DFT results

Formula, Symmetry, Theory, Calculated direct band gap [eV]
In2AlAs2P, Cm, HSE06, 1.478